DFT results

SrCa2F6 (space group P-31m) (+0.8% (0001) biaxial strain) was studied in DFT-HSE06, where its theoretical smallest direct gap equals 8.739 eV, its energy relative to the unstrained cell equals 0.493 meV/atom and its mean in-plane stress, positive in tension equals 0.578 GPa.
MgGaAsO (space group Pca21) was studied in DFT-HSE06, where its theoretical smallest direct gap equals 1.917 eV.
Sn2HfGeN4 (space group Cm) was studied in CAM-B3LYP, where its theoretical smallest direct gap equals 5.140 eV.
Cs3KRb2Au3I3 (space group Cm) was studied in DFT-r2SCAN, where its theoretical smallest direct gap equals 3.389 eV.
SrMg3SnN4 (space group Cm) (ε_biax = +2.25% in the (001) plane, all other strains zero) was studied in DFT-HSE06, where its theoretical smallest direct gap equals 1.998 eV, its energy relative to the unstrained cell equals 10.32 meV/atom and its mean in-plane stress, positive in tension equals 4.952 GPa.
CsK2AsO4 (space group I-42m) (pressurized to 5 GPa) was studied in DD-RSH-CAM, where its theoretical smallest direct gap equals 8.371 eV.
LiAgSe (space group F-43m) (lattice parameters set to LiAgTe values) was studied in DFT-HSE06, where its theoretical smallest direct gap equals 0.285 eV.
Within DFT-r2SCAN, B2CTe (space group I-42d) is found to have a theoretical smallest direct gap of 0.541 eV.
β-Y2Si2O7 (space group C2/m) (-0.75% biaxial strain in the (100) plane) was studied in M05-2X, where its theoretical smallest direct gap equals 9.542 eV.
Within DFT-HSE06, KAgPtF6 (space group P312) (on the lattice of RbAgPtF6) is found to have a theoretical smallest direct gap of 4.229 eV.
Within rSCAN, Cd3Zn3S2Te4 (space group P3m1) (under +3.38% shear between [1-100] and [0001]) is found to have a theoretical smallest direct gap of 0.432 eV.
Within r2SCANh, In3Ga2AlSb6 (space group C222) is found to have a theoretical smallest direct gap of 0.702 eV.